Simulation summary

## 3R-molybdenum disulfide (R3m, No. 160), Zn_Mo
DFT-HSE06 results
charge-state transition level (0/1−) referenced to the VBM: 0.17 eV
charge-state transition level (0/1−) under the CBM: 1.16 eV
charge-state transition level (1−/2−) referenced to the VBM: 0.85 eV
charge-state transition level (1−/2−) under the CBM: 0.48 eV

## amorphous In-Ga-O with In:Ga = 2:1, Ga atom (bonded to 4 O; 3.22 Å from the defect) at an O vacancy holding one H (charge +1; as H on metal; the missing O was bonded to 1 In and 2 Ga; nearest metals Ga at 2.1 Å, Ga at 2.5 Å, In at 3.1 Å, Ga at 3.2 Å and Ga at 3.6 Å)
DFT-r2SCAN results
remark: such values missed their lab check; a learned potential made the glass; the sign means little, as η is near 1
gallium-71 quadrupolar coupling C_Q: 15.1 MHz
asymmetry η_Q of the quadrupole coupling tensor: 0.99

## gaseous MoH2F2⁻, quartet, anion of: difluorodihydridomolybdenum
ωB97X-D3(BJ) results
remark: a ground state's spin is unsure
Hirshfeld charge on Mo: 0.28 e
Hirshfeld net atomic charge on each hydrogen: -0.22 e
Hirshfeld net atomic charge on each fluorine: -0.42 e
Hirshfeld spin density on Mo: 2.72
unpaired spin population on each hydrogen from Hirshfeld analysis: 0.04
unpaired spin population on each fluorine from Hirshfeld analysis: 0.10

## germanium–palladium neutral-atom pair in isolation, classical trajectories on the repulsive branch of the lowest potential curve found, at the stated c.m. energy
scalar-relativistic ωB97M-V results
remark: not checked against measurements
transport cross section at 100 eV: 4.37 Å²
transport cross section at 300 eV: 2.83 Å²
transport cross section at 1000 eV: 1.53 Å²
transport cross section at 3000 eV: 0.818 Å²

## F⁺ elimination from RuF2(CO)⁺ in vacuum to yield RuF(CO)
ωB97M-V//ωB97X-D3(BJ) results
remark: not checked against measurements
energy of dissociation at 0 K: 12.41 eV

## fifth transition state in the aqueous cleavage of the Si-N bond of Si(NH2)2F-NHSiH3 (a cluster model of silicon nitride) by H3PO4, 1 further explicit water, etchant at 1 mol/L, associative path; at this point: H transfer
B3LYP-D4/C-PCM results
Si–N_LG distance (LG: leaving group): 1.857 angstrom
magnitude of the imaginary vibrational frequency: 675 cm^-1

## (001)-oriented tetragonal SrTiO3 with a clean SrO-terminated surface, etch step *OH + *OH → *O + H2O(g) (H2O forming from OH and a neighbouring OH; once the site has reacted with 2 HCl), 1.21 nm² slab cell
ωB97M-V//r2SCAN+rVV10 results
remark: not checked against measurements; the initial surface may have a lower form
E_rxn to the isolated products: 1.50 eV

## gas-phase protolysis Mo(CH2CHCH2)Cp(CO)2 + HCOOH → Mo(HCOO)Cp(CO)2 + CH3CHCH2
ωB97M-V//ωB97X-D3(BJ) results
remark: this method missed its lab check on transition metals' reaction enthalpies
enthalpy of reaction at 298 K: -15.1 kJ mol⁻¹
reaction free energy ΔG at 100 °C and 1 bar: -21.2 kJ mol⁻¹
reaction free energy ΔG at 200 °C and 1 bar: -22.8 kJ mol⁻¹
reaction free energy ΔG at 300 °C and 1 bar: -24.5 kJ mol⁻¹
reaction free energy ΔG at 400 °C and 1 bar: -26.2 kJ mol⁻¹

## a-InGaZnO4 cooled at a rate of 270 × 10¹² K/s, O atom (neighbours Zn at 1.92 Å (which has 5 O), Zn at 1.97 Å (4 O), In at 2.02 Å (5 O); 3.97 Å from the defect) at an O vacancy holding one H (charge -1; as H on metal; the missing O was bonded to 1 In, 1 Ga and 1 Zn; nearest metals Zn at 1.5 Å, Ga at 2.0 Å, In at 2.8 Å, In at 3.2 Å and Ga at 3.3 Å)
DFT-r2SCAN results
remark: such values missed their lab check; a learned potential made the glass; it may ionize in a larger cell; metals trap two of the electrons, and in HSE06 such forms are almost never as stable as charge +1; the sign means little, as η is near 1
¹⁷O quadrupole coupling C_Q (eQV_zz/h): -2.56 MHz
asymmetry η_Q of the quadrupole coupling tensor: 0.89

## argon–ruthenium neutral-atom pair in isolation, different orbitals for different spins, lowest state found
scalar-relativistic r2SCAN results
number of unpaired electrons (n_α − n_β) at r = 0.7 Å: 0.00
number of unpaired electrons (n_α − n_β) at r = 0.8 Å: 0.00
number of unpaired electrons (n_α − n_β) at r = 0.9 Å: 0.00
number of unpaired electrons (n_α − n_β) at r = 1 Å: 2
number of unpaired electrons (n_α − n_β) at r = 1.1 Å: 2
number of unpaired electrons (n_α − n_β) at r = 1.2 Å: 2

## α-Al2O3 (R-3c), Ca on Al's site, in its lowest form at each charge
DFT-r2SCAN results
remark: the supercell may bias an open shell's anisotropy; not checked against measurements
rate of change of the formation energy with equibiaxial tensile strain in (001), charge +1, Fermi level at the top of the valence band: -261 meV/%
strain derivative of the defect formation energy for uniaxial stress along [100] (tensile strain positive), charge state +1, E_F at the VBM, minimum over defect orientations: -105 meV/%
formation energy change per unit tensile strain under [100] uniaxial stress, highest value over orientations, q = +1, E_F at the valence band maximum: -67 meV/%

## an isolated pair of neutral Sc and W atoms, lowest electronic state found, head-on collision, by centre-of-mass energy
scalar-relativistic CCSD(T) results
remark: not checked against measurements
minimum internuclear distance at a collision energy of 300 eV: 0.839 angstrom
minimum internuclear distance at a collision energy of 1000 eV: 0.616 angstrom
minimum internuclear distance at a collision energy of 3000 eV: 0.440 angstrom

## bare monoclinic HfO2(-111), ordered monolayer of the thiol C6H6S (R-SH → RS* + H*, R = phenyl, H* on a surface anion), 2.29 molecules per nm², 1 per cell
BEEF-vdW on rev-vdW-DF2 geometries results
remark: this kind of calculation missed its lab check; such changes were mostly too negative
work function shift relative to the uncoated surface, from the vacuum potential step in the absence of band bending: -0.66 eV

## gas-phase dissociative ionization e⁻ + GaEt3 → GaEt2 + C2H5⁺ + 2 e⁻
B2GP-PLYP-D3(BJ)//ωB97X-D3(BJ) results
remark: not checked against measurements
0 K thermochemical threshold energy: 11.05 eV

## Hacac adsorbed on Si-terminated IrSi(011) (axes b < a < c), Hacac: acetylacetone (enol)
rev-vdW-DF2 results
shortest interfacial C–Ir bond, adsorbate C to surface Ir: 2.21 angstrom
shortest interfacial O–Si bond, adsorbate O to surface Si: 1.72 angstrom
shortest interfacial C–Si bond, adsorbate C to surface Si: 2.10 angstrom
longest intra-adsorbate C-C bond length: 1.53 angstrom
max. C-O bond length (adsorbate): 1.48 angstrom

## amorphous Ta2O5 with 4.7 OH per nm², reaction O-H* + ZrCp(NMe2)3 → O-Zr(C5H5)(NMe2)2* + HNMe2 (first ligand exchange), 1.27 nm² cell
ωB97M-V//r2SCAN+rVV10 results
remark: not checked against measurements; one patch of a glass that a learned potential made
precursor-state adsorption energy before reaction (negative = bound): -1.50 eV
reaction energy ΔE, separated reactants → separated products: -1.90 eV
E(separated products, best site found) − E(separated reactants): -2.04 eV
energy change from separated reactants to products still adsorbed on the surface: -2.96 eV
desorption energy of the gaseous product: 1.07 eV

## an extra Ru atom in amorphous sp²-bonded BN, charge +2, mean over cells' lowest sites
DFT-r2SCAN results
remark: the glass is a bond-switching model
net Bader charge of Ru: 0.88 e
spin moment of the whole cell (N↑ − N↓): 0.7 μ_B

## intermetallic Zr4Al3 (P6/mmm, No. 191), Al_i
r2SCAN + defect scattering theory results
remark: not checked against measurements; a host atom left its site as it relaxed
direction-averaged residual resistivity per atomic percent in the dilute limit: 47.9 μΩ cm per at.%
specific residual resistivity along the a axis (dilute limit): 56.9 μΩ cm per at.%
c-axis residual resistivity per atomic percent in the dilute limit: 30.0 μΩ cm per at.%

## planar-constrained hexagonal h-GaN with 8.33% of the cations replaced by Y, wz (0001) in-plane lattice, ε_∥ = -1%, 1 SQS, Ga44Y4N48
r2SCAN+rVV10 results
V/N_cation: 23.42 Å^3
ratio of lattice constants c/a: 1.652
average in-plane stress (positive = tensile, negative = compressive): -19.6 GPa

## an O vacancy in amorphous In-Zn oxide (In:Zn = 1:1), 162-atom sample no. 2
HSE06 (relaxed in HSE06) + transition-state theory with r2SCAN prefactors results
remark: a learned potential made the glass; not checked against measurements
E_a of defect diffusion in charge state +2, 100–400 °C: 1.28 eV
Arrhenius pre-exponential of the diffusivity as log10(D_0 in cm²/s), q = +2, T = 100–400 °C: -2.3

## fluorinated wz-ZnO(10-10), 11.9 F nm⁻², reaction Zn(C2H5)* + F* + Zn(C2H5)2(g) → Zn(C2H5)2* + ZnF(C2H5)(g) at a top Zn atom (originally bonded to 4 F and 1 O), 1.34 nm² slab cell
rev-vdW-DF2//r2SCAN+rVV10 results
remark: not checked against measurements; a state may be metastable; the surface is metastable, as it has a lower form
reaction energy of the ligand's uptake: 0.29 eV

## gaseous Si(CH2SiMe3)F3, name: trifluoro(trimethylsilylmethyl)silane
ωB97M-V//ωB97X-D3(BJ) results
energy change on structural relaxation of the cation after vertical ionization: -1.07 eV

## near-interfacial V_O in an amorphous Al2O3/InGaZnO4 bilayer, both layers amorphous, 2.4 Å into the amorphous InGaZnO4 from interface 1, total charge 0, reaction: the O vacancy + H2 → 2 H on its cations
RPBE results
remark: one path at one site in one model; the H2 is bound to the site; may include a change elsewhere in the stack; not checked against measurements
energy of the transition state with respect to the neutral site plus free H2: 1.58 eV
ΔE_FS vs. neutral site + H2(g): 0.19 eV

## NH3 adsorbed on Ru(0001) precovered with 11.8 O per nm², 1.02 nm² cell
r2SCAN+rVV10//rev-vdW-DF2 results
remark: the same calculation in rev-vdW-DF2 missed its lab check on clean surfaces
chemisorption or physisorption energy (negative if bound): -1.85 eV
ΔE_ads relative to the clean surface (positive = weaker adsorption): -0.54 eV